With DD-r²SCAN, we obtain for C on O's site next to La on Hf's site in monoclinic HfO2 (P21/c) (on the O site with 3 Hf neighbours at a mean 2.08 Å, net spin 0 μB at charge +3 and 1 μB at charge +2) (remark: it has rearranged away from the named sites; the host also self-traps holes; such values missed their lab check) a free-to-bound emission linewidth at 0 K (hole capture in charge state +2) of 0.65 eV.